{"formula": "MgSiP2", "sg": "Pna21", "case": "(010) surface, 12.1 Å film", "xc": "GGA-PBE", "electron affinity (EA) [eV]": 3.93}
{"formula": "rhombohedral perovskite lanthanum aluminate", "case": "neutral missing oxygen atom, 40-atom cell, chemical potentials of the pure elements", "xc": "GGA-PBEsol", "defect formation energy [eV]": 6.27}
{"formula": "HInO2", "sg": "No. 31", "case": "(100) facet, slab thickness = 4.9 Å", "xc": "PBE0@PBE", "ionisation energy [eV]": 7.75}
{"formula": "Ba4BiAsSb2O12", "sg": "No. 139", "xc": "MACE-MPA-0 (machine-learned potential)", "Debye characteristic temperature from elastic data [K]": 396.0}
{"formula": "MgZn4O5", "sg": "No. 8", "xc": "PBE+D3", "electron band mass [m_e]": 0.19}
{"formula": "LaSn4", "sg": "No. 63", "xc": "MACE-MPA-0 (machine-learned potential)", "cell volume per atom [Å³/atom]": 28.1}
{"formula": "NiCu6", "sg": "No. 12", "xc": "LDA", "near-Fermi-level density of states (DOS, window half-width ≈ 0.2 eV) [states/eV per atom]": 0.426}
{"formula": "NbV2Si6", "sg": "No. 21", "case": "(001) facet, slab thickness = 6.4 Å", "xc": "GGA-PBEsol", "surface energy γ [J/m^2]": 2.46}
{"formula": "Rb2PtI6", "sg": "Fm-3m", "case": "Se substituting for I, 1 in 24", "xc": "TPSS", "net μ_spin per cell [μ_B]": 1, "maximum local spin moment [μ_B]": 0.446}
{"formula": "Sn2SeTe", "sg": "R-3m", "case": "(11-20) surface, 8.6 Å film", "xc": "GGA-PBEsol", "mean NN distance [Å]": 2.818, "distance between the top and bottom atomic planes of the slab [Å]": 6.649, "separation of the closest pair of atoms [Å]": 2.769}
{"formula": "BiVC2", "sg": "No. 186", "case": "ultrathin sheet, thickness of 2 layers", "xc": "PET-OMat-S+D3(BJ) (machine-learned potential)", "cleavage energy E_cl [J/m^2]": 0.70}
{"formula": "LaYAl2O6", "sg": "No. 155", "case": "neutral missing oxygen atom (6-fold site), 40 atoms/cell", "xc": "GGA-PBEsol", "computed widest gap in the density of states around E_F [eV]": 2.363, "computed HOMO-LUMO gap [eV]": 1.634}
{"formula": "YSc3InN5", "sg": "Cm", "xc": "r²SCAN+rVV10", "electron band mass [m_e]": 0.39}
{"formula": "WMo3N4", "sg": "No. 164", "case": "ruthenium on the molybdenum site (site 2 of 2), on 1 of 12 sublattice sites", "xc": "GGA-PBEsol", "substitution energy [eV]": 1.98}
{"formula": "FeSb", "sg": "P63/mmc", "case": "(11-20) surface, 8.0 Å film", "xc": "GGA-PBEsol", "magnetic moment [μB/atom]": 1.00}
{"formula": "Cu4OSe", "sg": "No. 215", "case": "(110) facet, slab thickness = 13.2 Å", "xc": "GGA-PBEsol", "mean NN distance [Å]": 1.968, "distance between the top and bottom atomic planes of the slab [Å]": 9.851, "separation of the closest pair of atoms [Å]": 1.846}
{"formula": "PbSn3O8", "sg": "No. 65", "xc": "GGA-PBEsol", "cell volume per atom [Å³/atom]": 12.7}
{"formula": "Ga4PN2As", "sg": "No. 38", "xc": "MACE-MPA-0 (machine-learned potential)", "cell volume per atom [Å³/atom]": 16.6}
{"formula": "ScTaGe4", "sg": "No. 22", "case": "(110) facet, slab thickness = 4.4 Å", "xc": "GGA-PBEsol", "surface energy γ [J/m^2]": 1.29}
{"formula": "Sb2Se2Te", "sg": "No. 166", "case": "tin on the antimony site, biaxially strained by +3% in the ordered crystal's own (0001) plane, 1 out of 14", "xc": "PBE+D3(BJ)", "a [Å]": 4.232, "cell length c [Å]": 27.81, "mean distance between the dopant and its 6 nearest neighbours [Å]": 3.034, "volume change per atom [%]": -0.560}
{"formula": "Co2HfSi2", "sg": "I4/mmm", "case": "(100) surface, 3.7 Å film", "xc": "MACE-MPA-0 (machine-learned potential)", "surface energy γ [J/m^2]": 2.35}
{"formula": "TaNbW2Si8", "sg": "No. 2", "xc": "r²SCAN", "enthalpy of formation [eV atom⁻¹]": -0.36}
{"formula": "WMoO6", "sg": "Pmn21", "case": "sheet, 2 layers", "xc": "GGA-PBE", "electron band mass [m_e]": 0.51}
{"formula": "CaMgRb2F6", "sg": "Fm-3m", "xc": "PET-MAD-S 1.6+D3(BJ) (machine-learned potential)", "enthalpy of formation [eV atom⁻¹]": -3.71}